crystal	system	method	remark	ΔV_vac relative to the unmodified surface, referenced to the bulk-like potential in the slab interior [eV]
restructured bare (001) surface of monoclinic HfO2 following uptake of 0.9 HCl per nm²	1.05 nm² surface cell	rev-vdW-DF2//r²SCAN+rVV10	-	-0.29
Si(111) bearing one H per top Si atom, following adsorption of 10.4 H per nm²	1.15 nm² surface cell	RPBE//r²SCAN+rVV10	a rebuilt layer, which a real surface needn't reach; r2SCAN+rVV10 missed its lab check on level shifts	-0.01